DFT results

Formula	Case	Method	Remark	Intensity-weighted harmonic frequency ΣI_iω_i/ΣI_i [cm-1]
H-terminated Si(100)-(2×1) (one H per dimer atom)	band of the antisymmetric C-H stretch of CH3 bonded to O (the higher in wavenumber of 2 such; 2 modes per cell) at the reacting site after the step Si-H* + Si(nPr)(OMe)3 → Si-Si(nPr)(OMe)2* + MeOH, 1.2 nm² cell	rev-vdW-DF2	the product may have lower forms	3004